Simulation summary

crystal  system  functional  remark  distance from Mo to its nearest neighbor [Å]
added Mo atom in a-GeSe  charge state +1, averaged over the lowest-energy site in each cell  DFT (r2SCAN)  this method missed its lab check; a learned potential made the glass  2.50